Crystal  Functional  Remark  Result
amorphous 86.4TiO<sub>2</sub>-13.6La<sub>2</sub>O<sub>3</sub> (mol%)  r²SCAN+rVV10  a learned potential made the glass  harmonic phonon specific heat at 500 K 0.641 kJ/(kg K); harmonic phonon specific heat at 600 K 0.664 kJ/(kg K)
amorphous Fe<sub>75</sub>P<sub>18</sub>W<sub>7</sub>  r²SCAN  a learned potential made the glass  harmonic phonon specific heat at 100 K 0.216 kJ/(kg K); harmonic phonon specific heat at 150 K 0.295 kJ/(kg K); harmonic phonon specific heat at 200 K 0.337 kJ/(kg K); harmonic phonon specific heat at 250 K 0.361 kJ/(kg K); harmonic phonon specific heat at 300 K 0.376 kJ/(kg K); harmonic phonon specific heat at 400 K 0.391 kJ/(kg K)